| formula | space group | theory | refractive index at 589 nm (at 4° from a) | refractive index at 589 nm (nearly perpendicular to the ab plane) | refractive index at 589 nm (along b) |
|---|---|---|---|---|---|
| PdRhF6 | P21/c | r2SCAN shifted to the HSE06 gap | 3.07 | 2.51 | 4.17 |